phonons at Γ and the response to a field (r2SCAN+rVV10) run on As1 Ga1 Ge1 Te1 (R3m), temperature: 300, bands: hse06, carriers: electrons, doping: 19 finished: static relative permittivity supplied to AMSET = 12.0, effective POP energy = 27 meV
phonons at Γ and the response to a field (r2SCAN+rVV10) run on AgGaTe₂ (silver gallium telluride) (I4̄2d), temperature: 600, bands: hse06, carriers: electrons, doping: 19 finished: static relative permittivity supplied to AMSET = 12.0, effective POP energy = 23 meV
phonons at Γ and the response to a field (r2SCAN+rVV10) run on Sb2 Te3 (C2/m) finished: static relative permittivity supplied to AMSET = 81.0, effective POP energy = 15 meV
phonons at Γ and the response to a field (r2SCAN) run on Pd3SnO8 (P2) finished: static relative permittivity supplied to AMSET = 16.4, effective POP energy = 54 meV
phonons at Γ and the response to a field (r2SCAN+rVV10) run on As1 Au2 Sb1 Te2 (Cc), temperature: 600, bands: hse06, carriers: holes, doping: 19 finished: static relative permittivity supplied to AMSET = 36.1, effective POP energy = 14 meV
phonons at Γ and the response to a field (r2SCAN+rVV10) run on As1 Cs1 Ga1 Sb3 (Pnma), temperature: 600, bands: hse06, carriers: electrons, doping: 19 finished: static relative permittivity supplied to AMSET = 12.3, effective POP energy = 14 meV
phonons at Γ and the response to a field (r2SCAN+rVV10) run on Ba₂AuP (barium gold phosphide) (Fm3̄m), temperature: 600, carriers: holes, doping: 19 finished: static relative permittivity supplied to AMSET = 31.5, effective POP energy = 26 meV
phonons at Γ and the response to a field (r2SCAN+rVV10) run on CdZnSb₂ (cadmium zinc antimonide) (P2₁/c), temperature: 600, bands: hse06, carriers: electrons, doping: 19 finished: static relative permittivity supplied to AMSET = 29.0, effective POP energy = 11 meV
phonons at Γ and the response to a field (r2SCAN) run on Ge2 Si1 Sn1 (I4̄2d) finished: static relative permittivity supplied to AMSET = 16.5, effective POP energy = 18 meV
phonons at Γ and the response to a field (r2SCAN) run on Cu2ZnIn2S5 (Cm) finished: static relative permittivity supplied to AMSET = 11.2, effective POP energy = 34 meV
phonons at Γ and the response to a field (r2SCAN) run on CuNbMoTe₄ (copper niobium molybdenum telluride) (Pbcm), temperature: 600, bands: hse06, carriers: holes, doping: 19 finished: static relative permittivity supplied to AMSET = 18.6, effective POP energy = 23 meV
phonons at Γ and the response to a field (r2SCAN) run on Be2 Ge1 P4 Sn1 (I4̄) finished: static relative permittivity supplied to AMSET = 11.3, effective POP energy = 42 meV
phonons at Γ and the response to a field (r2SCAN) run on Ag2 Ga1 In1 Se2 Te2 (C2), temperature: 900, bands: hse06, carriers: holes, doping: 19 finished: static relative permittivity supplied to AMSET = 11.8, effective POP energy = 21 meV
phonons at Γ and the response to a field (r2SCAN+rVV10) run on Sr₂CdSb₂ (strontium cadmium antimonide) (Cmc2₁), temperature: 600, bands: hse06, carriers: holes, doping: 19 finished: static relative permittivity supplied to AMSET = 16.0, effective POP energy = 18 meV
phonons at Γ and the response to a field (r2SCAN) run on BiRh₃S₆ (bismuth rhodium sulfide) (P3̄1c), temperature: 900, bands: hse06, carriers: holes, doping: 19 finished: static relative permittivity supplied to AMSET = 30.5, effective POP energy = 15 meV
phonons at Γ and the response to a field (r2SCAN+rVV10) run on Cu1 La1 Se1 Te1 (P2₁/c) finished: static relative permittivity supplied to AMSET = 21.0, effective POP energy = 19 meV
phonons at Γ and the response to a field (r2SCAN) run on HgZn₂Sb₃ (mercury zinc antimonide) (P2₁/c) finished: static relative permittivity supplied to AMSET = 30.2, effective POP energy = 10 meV
phonons at Γ and the response to a field (r2SCAN) run on Br1 I1 Zr1 (Pnnm), temperature: 900, bands: hse06, carriers: holes, doping: 19 finished: static relative permittivity supplied to AMSET = 10.1, effective POP energy = 28 meV
phonons at Γ and the response to a field (r2SCAN) run on Ag2ZnSiTe4 (I-42m), temperature: 600, bands: hse06, carriers: holes, doping: 19 finished: static relative permittivity supplied to AMSET = 12.2, effective POP energy = 21 meV
phonons at Γ and the response to a field (r2SCAN) run on Ag₂AuSn₅P₆ (silver gold tin phosphide) (Cm) finished: static relative permittivity supplied to AMSET = 21.3, effective POP energy = 14 meV
phonons at Γ and the response to a field (r2SCAN) run on NaLaZr₂N₄ (sodium lanthanum zirconium nitride) (R3̄m), temperature: 300, bands: hse06, carriers: electrons, doping: 19 finished: static relative permittivity supplied to AMSET = 39.1, effective POP energy = 64 meV
phonons at Γ and the response to a field (r2SCAN) run on sulvanite Cu₃NbTe₄, temperature: 600, bands: hse06, carriers: electrons, doping: 19 finished: static relative permittivity supplied to AMSET = 9.3, effective POP energy = 17 meV
phonons at Γ and the response to a field (r2SCAN+rVV10) run on NaGaSb4 (Pnma), temperature: 600, bands: hse06, carriers: electrons, doping: 19 finished: static relative permittivity supplied to AMSET = 18.7, effective POP energy = 14 meV
phonons at Γ and the response to a field (r2SCAN) run on Cu₄TiSe₄ (copper titanium selenide) (P4̄3m), temperature: 300, bands: hse06, carriers: electrons, doping: 19 finished: static relative permittivity supplied to AMSET = 10.6, effective POP energy = 26 meV
phonons at Γ and the response to a field (r2SCAN+rVV10) run on Bi₂Nb₃Te₅ (bismuth niobium telluride) (I4̄3m), temperature: 600, bands: hse06, carriers: electrons, doping: 19 finished: static relative permittivity supplied to AMSET = 27.8, effective POP energy = 19 meV
phonons at Γ and the response to a field (r2SCAN+rVV10) run on alpha-SnSe (Pnma), temperature: 600, bands: hse06, carriers: electrons, doping: 19 finished: static relative permittivity supplied to AMSET = 33.9, effective POP energy = 22 meV
phonons at Γ and the response to a field (r2SCAN) run on Ag2 Ge1 Te4 Zn1 (I4̄), temperature: 900, bands: hse06, carriers: holes, doping: 19 finished: static relative permittivity supplied to AMSET = 13.9, effective POP energy = 19 meV
phonons at Γ and the response to a field (r2SCAN) run on Ga1 N2 O1 P1 (P2₁), temperature: 300, bands: hse06, carriers: electrons, doping: 19 finished: static relative permittivity supplied to AMSET = 6.9, effective POP energy = 71 meV
phonons at Γ and the response to a field (r2SCAN) run on RaTaNbSe₄ (radium tantalum niobium selenide) (Pbcm), temperature: 600, bands: hse06, carriers: holes, doping: 19 finished: static relative permittivity supplied to AMSET = 15.3, effective POP energy = 12 meV
phonons at Γ and the response to a field (r2SCAN+D4) run on Ge1 I2 Y2 (R3̄m), temperature: 900, carriers: electrons, doping: 19 finished: static relative permittivity supplied to AMSET = 18.4, effective POP energy = 24 meV
phonons at Γ and the response to a field (r2SCAN+D4) run on 2H-MoTe2 (P63/mmc) finished: static relative permittivity supplied to AMSET = 16.4, effective POP energy = 32 meV
phonons at Γ and the response to a field (r2SCAN) run on TiNiSi (F-43m), temperature: 300, bands: hse06, carriers: holes, doping: 19 finished: static relative permittivity supplied to AMSET = 25.9, effective POP energy = 44 meV